Within DFT (r2SCAN), In2TiF6 [C2/m] (+1.5% shear strain between [001] and [010]) (remark: doubtful: it relaxed to a cell whose proportions differ from the given one's by over 8%) is found to have a strain energy of 0.048 meV per atom and a τ of 0.057 GPa.
Within DFT (r2SCAN), zinc-blende CdSe [F-43m] (-1.5% uniaxial strain along [110]) is found to have a strain energy of 0.892 meV per atom and a uniaxial stress σ (positive in tension) of -0.664 GPa.